Computed values

| Compound | System | Functional | d_min(Pt–C) [angstrom] | r(Pt-N) [angstrom] |
|---|---|---|---|---|
| gaseous Pt(CO)2(py)⁻ | doublet, in loosely held pieces, anion of: dicarbonyl(pyridine)platinum | ωB97X-D3(BJ) | 1.889 | 6.491 |